We ran hybrid DFT (HSE06) on a silicon dangling bond with one oxygen and two silicon neighbors close to the interface of a HfO<sub>2</sub>/SiO<sub>2</sub> bilayer on Si(001) (model 2) (0.6 Å inside the Si from interface 4, where its bottom (001) surface meets SiO<sub>2</sub>) (remark: one site in one model) and found that its net spin moment (charge state +1) is 0.00 μB, its length of the Si atom's shortest bond, to O (charge state +1) is 1.597 Å and its intrinsic atomic orbital (IAO) charge of the Si atom (charge state +1) is 0.86 e. When L10 silver antimony telluride (relaxed using the r2SCAN functional) is calculated with r²SCAN + Boltzmann transport with a constant mean free path (remark: not checked against measurements; without dispersion, so weakly bound layers or chains may lie too far apart; the lattice has imaginary phonons at 295 K in one or more functionals), the transverse orbital magnetoresistance Δρ/ρ (averaged over three axes, with field times mean free path at 100 T nm) is 6.3 %, the transverse orbital magnetoresistance Δρ/ρ (averaged over three axes, with field times mean free path at 1000 T nm) is 190 %, the longitudinal orbital magnetoresistance Δρ/ρ (averaged over three axes, with field times mean free path at 100 T nm) is 2.4 % and the longitudinal orbital magnetoresistance Δρ/ρ (averaged over three axes, with field times mean free path at 1000 T nm) is 43 %. We ran PBEsol on HSE06 geometries on Au on Si's site next to interstitial O in diamond cubic Si [Fd-3m] (charge 0, spin 1/2, about Cs symmetry, nucleus: Si with 3 Si at 2.33 to 2.40 Å and 1 Au at 2.37 Å, 4.11 Å from the atom with the most spin) and found that its net spin on the atom (in its Voronoi cell) is 0.018 electrons. When Al(CH<sub>2</sub>CHCH<sub>2</sub>)(C<sub>2</sub>H<sub>5</sub>) on the Al/Ir-terminated (110) surface of IrAl is calculated with RPBE//rev-vdW-DF2 (remark: the same calculation in rev-vdW-DF2 missed its lab check), the formation energy (against Al(s), CH4(g) and H2(g)) is 3.63 eV. When Al(N(CH<sub>3</sub>)<sub>3</sub>)* dissociating to Al* + N(CH<sub>3</sub>)<sub>3</sub>* on RhAl(110) terminated by both Al and Rh is calculated with rev-vdW-DF2 (remark: this method puts whole depositions too far uphill), the reaction energy (each species adsorbed separately) is 0.44 eV. We ran optB88-vdW//rev-vdW-DF2 on the reaction Mo(NH2)(CO)* → Mo(NH)(CO)* + H* on Mo/N-terminated β-Mo2N(001) (remark: the same calculation in rev-vdW-DF2 missed its lab check) and found that its activation barrier from the adsorbed reactant is 1.37 eV. We ran ωB97M(2)//PBE0-D3(BJ) on the gas-phase reaction Ti(nPr)4 → TiH(nPr)3 + propene (remark: not checked against measurements) and found that its reaction enthalpy at 298 K is 123.4 kJ/mol. When Al in place of one Sc atom 2.6 Å below the Al/Sc-terminated Al3Sc(111) surface is calculated with rev-vdW-DF2 (remark: this method missed its lab check on pure metals), the substitution energy (Al taken from solid Al, Sc returned to solid Sc) is 2.19 eV and the segregation energy (from the like site 4.9 Å deep, negative if this site is favored) is -0.45 eV. We ran ωB97M-V//ωB97X-D3(BJ) on the gas-phase dissociative ionization e⁻ + SiMe3(OPh) → SiMe3⁺ + OPh + 2 e⁻ (remark: not checked against measurements) and found that its thermochemical threshold energy at 0 K is 10.45 eV. When an N atom (in C4H13HfN2O; bonded to 2 C and Hf; one of 2 alike) of the adsorbed product of the step O-Hf(C5H5)(NMe2)2* + H2O → O-Hf(NMe2)2(OH)* + CpH (earlier: HfCp(NMe2)3 binds at O-H and loses NMe2 as HNMe2) on (101) surface of α-cristobalite SiO<sub>2</sub> with a single-silanol density of 4.9 nm⁻² (surface coverage 0.61 nm⁻²) is calculated with HSE06 ΔSCF on r²SCAN+rVV10 geometries (remark: not checked against measurements; the product may have lower forms), the core-level N 1s binding-energy shift (relative to N bonded to 2 C and Hf in gaseous HfCp(NMe2)3) is 0.63 eV. We ran ωB97X-D3(BJ) on gaseous Ti(NEt2)2⁻ (doublet, anion of: bis(diethylamido)titanium) and found that its Hirshfeld charge on the Ti atom is -0.09 e, its Hirshfeld charge on each diethylamido ligand is -0.46 e, its Hirshfeld spin population on the Ti atom is 1.11 and its Hirshfeld spin population on each diethylamido ligand is -0.06. We ran r²SCAN+rVV10 on a single Co adatom on the Ta(110) surface whose outermost layer is one-quarter Sn (remark: functionals disagree on its spin; the added element's arrangement is assumed) and found that its distance to the nearest Ta atom (at the easiest hop's saddle) is 2.38 Å, its height above the clean surface's outermost atom (at the easiest hop's saddle) is 1.59 Å, its Bader charge (at the easiest hop's saddle) is -0.20 e and its magnitude of its Hirshfeld spin moment (at the easiest hop's saddle) is 2.04 μB. We ran harmonic transition-state theory on optB88-vdW//rev-vdW-DF2 on the reaction CNH2* → CNH* + H* on Ru/Si-terminated CsCl-type RuSi(110) (remark: the same calculation in rev-vdW-DF2 missed its lab check on barriers) and found that its log10 of the forward rate constant in s⁻¹ (200 °C) is 1.0, its log10 of the forward rate constant in s⁻¹ (300 °C) is 3.2, its log10 of the forward rate constant in s⁻¹ (400 °C) is 4.7 and its log10 of the backward rate constant in s⁻¹ (300 °C, per site at unit coverages) is 0.7. We ran DFT (r2SCAN) on hydrogen diffusing interstitially in Ti<sub>2</sub>AlN [P6<sub>3</sub>/mmc, no. 194] (rate-limiting transition state for 3D diffusion, H adjacent to 1 N) (remark: rough, from a coarse k-mesh) and found that its relaxation volume is 2.8 Å³. We ran hybrid DFT (HSE06) on substitutional H on the O site in a Mo(110)/monoclinic HfO<sub>2</sub>(010)/Mo(110) stack with 5.6 excess O atoms per nm² (in the m-HfO<sub>2</sub> dielectric, 9.8 Å from the terminating plane of the electrode at interface 1, first shell of 3 Hf, density per area 9.4×10¹³ cm⁻²) (remark: one site in one model) and found that its charge state at the electrode's Fermi level is 1 e, its number of Bader electrons that the electrode gains from the defect is 0.38, its length of the H atom's shortest bond, to Hf is 2.11 Å and its Bader charge of the H atom is -0.64 e. We ran a collision-limit estimate on ωB97M-V//PBE0-D3(BJ) on the gas-phase reaction La(iPr-amd)3 → La(iPr-amd)2 + iPr-amd (iPr-amd: N,N'-diisopropylacetamidinato) (remark: not checked against measurements; the functionals disagree widely) and found that its log10 of an upper bound on the high-pressure rate constant in s⁻¹ (200 °C) is -32.3, its log10 of an upper bound on the high-pressure rate constant in s⁻¹ (300 °C) is -22.8 and its log10 of an upper bound on the high-pressure rate constant in s⁻¹ (400 °C) is -16.1. When Si occupying an Al site at the coincidence-site-lattice Σ5 (310)[001] symmetric tilt boundary in θ-CuAl<sub>2</sub> (Al-site substitution, d = 3.5 Å from the GB plane, GB area per solute 0.91 nm²) is calculated with DFT (r2SCAN) (remark: not checked against measurements), the segregation energy from a substitutional site in bulk CuAl2 (negative if bound) is -0.04 eV. When an O atom (neighbours Ga at 1.85 Å (which has 3 O), Ga at 1.88 Å (4 O), In at 2.27 Å (5 O); 2.92 Å from the defect) at an O vacancy (charge +1; the missing O was bonded to 2 Ga and 1 Zn; nearest metals Ga at 1.7 Å, Ga at 1.9 Å, Zn at 2.3 Å, Ga at 3.6 Å and In at 3.8 Å) in amorphous InGaZnO4 of low density (4.75 g/cm³) is calculated with DFT (r2SCAN) (remark: not checked against measurements; a learned potential made the glass; this form is never the stable one in HSE06), the isotropic ¹⁷O hyperfine coupling is -46.7 MHz, the principal ¹⁷O hyperfine value (smallest in size) is -36.1 MHz, the principal ¹⁷O hyperfine value (middle in size) is -36.4 MHz and the principal ¹⁷O hyperfine value (largest in size) is -67.6 MHz. When Na-doped wurtzite Zn<sub>0.67</sub>Mg<sub>0.33</sub>O with 4.17% cation substitution and compensating O vacancies on 2.08% of O sites (zero stress, one Zn<sub>30</sub>Mg<sub>16</sub>Na<sub>2</sub>O<sub>47</sub> special quasirandom structure (SQS)) is calculated with DFT (r2SCAN) (remark: the same calculation in r2SCAN+rVV10 missed its lab check), the optical permittivity perpendicular to c is 3.57 and the optical permittivity along c is 3.65. When gaseous La(OH)3 is calculated with PBE0-D3(BJ), the dipole moment is 1.57 D, the HOMO energy is -7.85 eV, the computed HOMO-LUMO gap is 6.74 eV, the zero-point energy is 93.9 kJ/mol, the standard entropy at 298 K is 359 J/(mol K) and the harmonic wavenumber of the strongest infrared band is 518 cm-1. We ran PBE0-D3(BJ)//ωB97X-D3(BJ) on the gas-phase ion-pair formation e⁻ + Mo(MeCp)(CO)(NO) → Mo(MeCp)(CO)⁺ + NO⁻ + e⁻ (remark: not checked against measurements) and found that its thermochemical threshold energy at 0 K is 9.39 eV. When the reaction SnH* + 3 F* → Sn vacancy + SnHF3(g) at a top Sn atom (originally bonded to 6 F) on SnF4(001) (1.65 nm² cell) is calculated with rev-vdW-DF2//r²SCAN+rVV10 (remark: not checked against measurements; a state may be metastable), the desorption energy of the etch product is 3.27 eV. We ran DFT (LDA) on perovskite SrTiO3 with 4 Ba for Sr in 8 formula units (one quasi-random cell, (001) film at 0% biaxial strain, space group Cc, pseudocubic axes a ≤ b) (remark: the same calculation in r2SCAN+rVV10 missed its lab check; for one orientation of the dopants; the cell is polar, so this may be a frozen ferroelectric's response; r2SCAN+rVV10 missed a lab check of how strain shifts anatase's soft mode; omits the quantum motion that keeps real SrTiO3 non-polar) and found that its soft-mode frequency along a is 79 cm-1, its soft-mode frequency along b is 79 cm-1, its soft-mode frequency along c is 79 cm-1, its soft-mode share of the ionic permittivity along a is 0.17, its soft-mode share of the ionic permittivity along b is 0.17 and its soft-mode share of the ionic permittivity along c is 0.60. When the gas-phase dissociative electron attachment e⁻ + TiCpMe3 → TiMe3 + Cp⁻ is calculated with PBE0-D3(BJ)//ωB97X-D3(BJ) (remark: not checked against measurements), the thermochemical threshold energy at 0 K is 1.92 eV. We ran RPBE-D3//r²SCAN+rVV10 on EtSH adsorbed on bare monoclinic ZrO2(-111) (coverage 0.75 per nm², intact) (remark: not checked against measurements) and found that its adsorption energy (negative if bound) is -0.95 eV. We ran PBEsol (partly with r²SCAN force constants) + T-matrix and Boltzmann transport on interstitial O in wurtzite AlN [P63mc] (neutral, 1e20 defects/cm³) (remark: the same calculation in r2SCAN missed its lab check) and found that its mean phonon-defect scattering rate from the force-constant change alone (2 THz) is 0.45 ns⁻¹, its mean phonon-defect scattering rate from the force-constant change alone (3 THz) is 2.5 ns⁻¹, its mean phonon-defect scattering rate from the force-constant change alone (4 THz) is 9.4 ns⁻¹, its mean phonon-defect scattering rate from the force-constant change alone (6 THz) is 92 ns⁻¹, its mean phonon-defect scattering rate from the force-constant change alone (8 THz) is 73 ns⁻¹ and its mean phonon-defect scattering rate from the force-constant change alone (12 THz) is 48 ns⁻¹. We ran rev-vdW-DF2 on Al(N(CH3)2)2(EtCp) adsorbed on Al/Ni-terminated NiAl(110) (remark: this method missed its lab check) and found that its adsorption energy (negative if bound) is -2.58 eV and its formation energy (against Al(s), CH4(g), NH3(g) and H2(g)) is 7.74 eV. When rock salt Al0.83Sc0.17N with La on 8.33% of the cation sites (stress-free, one quasi-random Al36Sc8La4N48 cell) is calculated with DFT-PBEsol (remark: the same calculation in r2SCAN+rVV10 missed its lab check), the energy relative to the wurtzite phase is 237.3 meV per formula unit. We ran RPBE-D3//r²SCAN+rVV10 on NF<sub>3</sub> adsorbed at the fluorinated (10-10) face of wurtzite ZnO, 11.9 F per square nanometre (coverage 0.75 per nm², reacted: split into NO (with O from the surface, unbound) and 3 × F (on Zn), 3 F-N bonds opened) (remark: not checked against measurements; the surface is metastable, as it has a lower form; other products may be lower) and found that its reactive adsorption energy from the gas (negative if exothermic) is -3.56 eV. We ran RPBE//rev-vdW-DF2 on the reaction SiHI* → SiI* + H* on Si-terminated tetragonal WSi2(112) (remark: not checked against measurements) and found that its reaction energy (each species adsorbed separately) is -0.27 eV. We ran hybrid DFT (HSE06) on free-standing hexagonal BN monolayer with one B atom replaced by Zn (remark: depends on the cell's size; a lower bound, as the guest's own compounds aren't counted; not checked against measurements) and found that its formation energy when neutral (B-rich, with Zn from hcp Zn) is 7.15 eV and its formation energy when neutral (N-rich, with Zn from hcp Zn) is 4.48 eV. We ran transition-state theory on HSE06-D3(BJ)//r²SCAN+rVV10 on the reaction H* + H* → H2(g) (recombinative desorption) at neighbouring atoms of two dimers in one row (Si-H and Si-H) on H-covered Si<sub>0.75</sub>Ge<sub>0.25</sub>(001) 2×1 surface, epitaxially strained by −1.0% to match Si (2.36 nm² surface cell) (remark: r2SCAN+rVV10 missed its lab check on barriers; one random arrangement of the alloy) and found that its log10 of the rate constant of crossing the barrier in s⁻¹ (400 °C) is -2.9, its log10 of the rate constant of crossing the barrier in s⁻¹ (600 °C) is 1.0, its log10 of the rate constant of crossing the barrier in s⁻¹ (800 °C) is 3.5 and its log10 of the rate constant of crossing the barrier in s⁻¹ (1000 °C) is 5.3.